Computed values

Compound & Space group & Case & Theory & Remark & Result & measured \\
\hline
SnBiS & C2/m & at 6 GPa & rev-vdW-DF2 & - & density of states within about 0.2 eV of the Fermi level 0.229 states/eV per atom & - \\
Ca1 Cr2 S4 & #10 & spins up-up-down & DFT (r2SCAN) & - & net magnetic moment 0.3 μB per atom & - \\
C12H36Br2P4Tc & I-42m & at 2 GPa & rVV10 & - & net magnetic moment 0.0 μB per atom & - \\
Hf1 Sn1 Ta1 Te6 & #156 & +1% uniaxial strain along [11-20] & rev-vdW-DF2 & - & volume 30 Å³ per atom & - \\
CoAg2Al2 & Imm2 & - & LAK & - & computed band gap 0.0 eV & - \\
Se & #136 & at 4 GPa & r2SCAN+D3(BJ) & - & computed band gap 0.0 eV & Se (grey selenium) at ambient pressure: band gap 1.8 eV (300 K) \\
Mo2 Se1 Te7 W2 & #8 & - & rev-vdW-DF2 & - & formation energy -0.2 eV per atom & - \\
N1 Ti1 & #187 & - & hybrid DFT (HSE06) & - & density of states within about 0.4 eV of the Fermi level 0.127 states/eV per atom; spin polarisation near the Fermi level 1.65 %; largest spin moment on one atom 0.778 μB & - \\
Mo3ReS6Te2 & Imm2 & +1.5% biaxial strain in the (010) plane & r2SCAN+D3(BJ) & - & density of states within about 0.4 eV of the Fermi level 0.326 states/eV per atom; energy relative to the unstrained cell 5.280 meV/atom; mean in-plane stress, positive in tension 2.867 GPa & - \\
Cd1 Li2 S2 Se2 Si1 & #42 & - & DFT (PBEsol) & - & computed smallest direct gap 2.072 eV & - \\
F2 Mn1 & #125 & - & DFT (PBEsol) & - & net magnetic moment 0.0 μB per atom & - \\
Ag2 C3 S3 & #2 & - & WC & - & density of states within about 0.4 eV of the Fermi level 0.214 states/eV per atom & - \\
Ir1 Sn2 U1 & #71 & - & DFT (r2SCAN) & - & density of states within about 0.4 eV of the Fermi level 0.707 states/eV per atom; spin polarisation near the Fermi level 48.43 %; largest spin moment on one atom 2.696 μB & - \\
TiPd6Ge6 & P6/mmm & - & DFT (r2SCAN) & - & density of states within about 0.4 eV of the Fermi level 0.483 states/eV per atom; spin polarisation near the Fermi level 17.65 %; largest spin moment on one atom 1.024 μB & - \\
Ga2B3NSb4 & R3m & - & MACE-MPA-0 (machine-learned potential) & - & lowest optical phonon at the zone centre (negative if imaginary) -185.7 cm⁻¹ & - \\
Cr1 Ru4 V5 & #123 & - & MACE-MPA-0 (machine-learned potential) & - & volume 13 Å³ per atom & - \\
Nb1 Pt5 Zn2 & #139 & -2% biaxial strain in the (001) plane & MACE-MPA-0 (machine-learned potential) & - & volume 15 Å³ per atom & - \\
Al1 B1 N2 & #156 & +1.5% biaxial strain in the (0001) plane & DFT (LDA) & - & computed band gap 4.3 eV & - \\
N2 Si1 & #205 & -1.2% uniaxial strain along [001] & GFN1-xTB (tight binding) & doubtful & hole mass (harmonic mean over directions) 1.202 m_e & - \\
Cd1 Hg1 Mg2 Te4 & #156 & - & DFT (r2SCAN) & - & volume 35 Å³ per atom & - \\
H1 K1 Se1 & #11 & on the lattice of RbHSe & DFT (r2SCAN) & - & computed band gap 3.0 eV & - \\
Al1 Lu1 Si2 & #164 & - & DFT (r2SCAN) & - & bulk modulus 88 GPa & - \\
O4 S3 Y4 & #38 & - & SevenNet-l3i5 (machine-learned potential) & - & volume 17 Å³ per atom & - \\
Cl1 H3 Li1 N1 & #4 & - & r2SCAN+D3(BJ) & - & formation energy -1.0 eV per atom & Cl1 H3 Li1 N1 (phase not stated): formation enthalpy -121.1 kcal/mol (single crystal) \\